Simulation summary

Calculations on the gas-phase reaction SbH2(NiPr2) → SbH3 + iPrN=CMe2 with r2SCAN-D4//PBE0-D3(BJ) (remark: not checked against measurements) yield an activation enthalpy at 298 K (one step) of 235.0 kJ/mol.
Calculations on CH3NH adsorbed on Cu(111) with rev-vdW-DF2 yield a shortest bond from adsorbate N to surface Cu of 1.99 Å, a C-H bond length within the adsorbate of 1.10 Å, a C-N bond length within the adsorbate of 1.48 Å and a N-H bond length within the adsorbate of 1.02 Å.
Calculations on a Zn atom (bonded to 4 O; 3.92 Å from the defect) at interstitial H (charge -1; as H on metal; nearest metals Ga at 1.5 Å, Zn at 2.2 Å, Zn at 2.3 Å, Zn at 2.9 Å and Zn at 3.4 Å) in amorphous ternary oxide containing gallium and zinc in a mole ratio of 1 to 2 with r2SCAN (remark: such values missed their lab check; a learned potential made the glass; usually not the lowest form at this charge) yield a quadrupole coupling C_Q of ⁶⁷Zn of -12.7 MHz and a field-gradient asymmetry η of 0.62.
Calculations on C_O defect near the interface between amorphous Al2O3 and the amorphous InGaZnO4 beneath it (1.2 Å deep in a-InGaZnO4, measured from interface 1) with r2SCAN (remark: one site in one model; one charge is only metastable; includes a wider rearrangement of the stack; the same calculation in HSE06 missed its lab check) yield a transition level above valence band of amorphous InGaZnO4 (+4/+3) of 3.17 eV.
With rev-vdW-DF2, we obtain for BH2OH adsorbed on the Mo (111) facet a shortest bond from adsorbate B to surface Mo of 2.41 Å, a shortest bond from adsorbate H to surface Mo of 1.91 Å, a shortest bond from adsorbate O to surface Mo of 2.19 Å, a B-H bond length within the adsorbate of 1.32 Å, a B-O bond length within the adsorbate of 1.53 Å and a O-H bond length within the adsorbate of 0.98 Å.
With rev-vdW-DF2, we obtain for the reaction CH2C(O)CCHCHC* + O* → CHC(O)CCHCHC* + OH* on Rh(211) (remark: this method missed its lab check) an activation barrier from the separately adsorbed reactants of 1.32 eV.
Calculations on a Ga atom (neighbours O at 1.85, 1.85 and 1.87 Å; H at 1.61 Å; nearest metal Zn at 2.93 Å; 1.61 Å from the defect) at an O vacancy holding one H (charge -1; as H on metal; the missing O was bonded to 1 Ga and 2 Zn; nearest metals Ga at 1.7 Å, Zn at 1.9 Å, Zn at 2.1 Å, Ga at 3.2 Å and Ga at 3.6 Å) in amorphous InGaZnO4 with r2SCAN (remark: not checked against measurements; a learned potential made the glass; it may ionize in a larger cell; metals trap two of the electrons, and in HSE06 such forms are almost never as stable as charge +1; without the cell's charged background, about 0.2 eV higher per unit of positive charge; with the core hole its sign may differ) yield an initial-state Ga 1s binding-energy shift (relative to its element's mean in the defect-free film) of 0.20 eV and an initial-state Ga 1s binding-energy shift (relative to the same atom without the defect) of 0.53 eV.
With r2SCAN+rVV10//rev-vdW-DF2, we obtain for solid Ir(C6H10)(C5H5) (C6H10 has SMILES C=CCCC=C) (molecular crystal, space group Pc, 2 formula units per primitive cell, hypothetical packing copied from the Co analogue, an ordered model of a disordered crystal) (remark: the same calculation in rev-vdW-DF2 missed its lab check on differences between like compounds) a static sublimation energy (no vibrations) of 95.1 kJ/mol and a sublimation enthalpy at 298 K (estimated as the static energy minus 2RT) of 90.1 kJ/mol.
With ωB97M-V/SMD//B3LYP-D4, we obtain for the cleavage by aqueous HF of the Sn–N bond in a Sn(OH)3-NHSn(OH)3 cluster modeling the oxidized surface of tin nitride (microsolvated by 3 extra waters, 1 mol/L etchant, metal binds the entering ligand first) (remark: this method missed its lab check; includes the metal's uptake of water; the metal may hold too few waters; forms with a further bridge, which can be much lower, were left out) an electronic energy of the reactant complex relative to the separated reactants of -169.0 kJ/mol, an electronic energy of the first transition state relative to the separated reactants (Sn-F forms, Sn-O breaks and H transfer) of -161.2 kJ/mol, an electronic energy of the intermediate relative to the separated reactants (with the bond whole and a new group other than water on the metal) of -208.5 kJ/mol, an electronic energy of the second transition state relative to the separated reactants (Sn-N breaks) of -148.6 kJ/mol and an electronic energy of the product complex relative to the separated reactants of -201.5 kJ/mol.
Calculations on the gas-phase reaction GaH3(SMe2) → GaH3 + Me2S with ωB97M(2)//PBE0-D3(BJ) (remark: this method missed its lab check) yield a bond dissociation enthalpy at 298 K of 74.5 kJ/mol.
Calculations on O at a subsurface interstitial site of Nb(110) (1.6 × 10¹⁴ O atoms/cm², most stable position in the 2.15–4.3 Å depth range) with rev-vdW-DF2 yield a height of O above the clean surface's top atoms of -3.37 Å, a distance from O to the nearest Nb of 2.04 Å and a Bader charge of O of -1.34 e.
Calculations on an In atom (bonded to 6 O; 3.91 Å from the defect) at an O vacancy (charge 0; the missing O was bonded to 1 In, 1 Ga and 1 Zn; nearest metals Ga at 1.5 Å, In at 1.9 Å, Zn at 2.5 Å, Ga at 3.4 Å and Zn at 3.5 Å) in amorphous In-Ga-Zn oxide (In:Ga:Zn = 2:1:1) with LAK on r2SCAN geometries (remark: such values missed their lab check, which had only other elements; a learned potential made the glass) yield a quadrupole coupling C_Q of ¹¹⁵In of 226 MHz.